First-principles data

With hybrid DFT (HSE06), we obtain for the Sc_Hf-Sc_Hf complex in baddeleyite-type HfO2 (charge -1, spin 1/2, about C1 symmetry, nucleus: Sc with 7 O at 2.06 to 2.33 Å, part of the defect, 2.17 Å from the atom with the most spin) (remark: not checked against measurements; this charge is never the stable one) a CQ(⁴⁵Sc) of -11.3 MHz and an electric field gradient asymmetry parameter of 0.13.